{"formula": "single titanium atom adsorbed on the Si-terminated (021) facet of TiSi2 in the C49 structure", "case": "ideal bulk-truncated surface", "xc": "RPBE", "remark": "not checked against measurements; uses lower magnetic states in which it wasn't relaxed; another, rearranged cut of this plane is lower; this ideal face wouldn't be stable in equilibrium", "effective formation energy E_f,eff at T = 300 °C, referenced to the stoichiometric bulk [eV]": 1.29}
{"formula": "CaSi", "sg": "Cmcm", "case": "Ca self-interstitial (Ca_i)", "xc": "r²SCAN", "remark": "not checked against measurements; uses lower magnetic states in which it wasn't relaxed", "effective formation energy at 300 °C and exact stoichiometry [eV]": 3.86}
{"formula": "the Si vacancy on Sc/Si-terminated CrB-type ScSi(001)", "case": "ideal cut", "xc": "RPBE", "remark": "not checked against measurements", "effective formation energy E_f,eff at T = 300 °C, referenced to the stoichiometric bulk [eV]": 0.75}
{"formula": "Al2Y", "sg": "Fd-3m", "case": "Y self-interstitial (Y_i)", "xc": "PBEsol", "remark": "not checked against measurements; its lowest form is Y on Al's site plus Al interstitial", "effective formation energy at 300 °C and exact stoichiometry [eV]": 4.60, "Eb for Y on Al's site and Al interstitial (energy released on pairing) [eV]": 0.78}